DFT results

| compound | symmetry | system | method | hydrolysis reaction energy ΔE for SbH3 generation [eV per H₂O] |
|---|---|---|---|---|
| tetragonal LiMgPd2Sb2 | P-4m2 | anion: Sb | r²SCAN | -1.48 |